DFT results

| Crystal | Symmetry | System | Functional | Result |
|---|---|---|---|---|
| Ra2TeH2 | I4/mmm | - | DFT (r2SCAN) | lattice parameter a 4.525 angstrom; lattice parameter c 14.45 angstrom; volumetric mass density 6.530 g cm⁻³; ⟨dNN⟩ 2.967 angstrom; average distance from Te to its 20 nearest neighbors 4.125 angstrom |
| PtSbS | P2_13 | substitutional Se impurity at the S site (SeS), 1/8 substitution | DFT (r2SCAN) | lattice parameter a 6.263 angstrom; mean dopant–neighbour distance over the 4 closest atoms 2.624 angstrom; per-atom volume change ΔV/V0 0.976 % |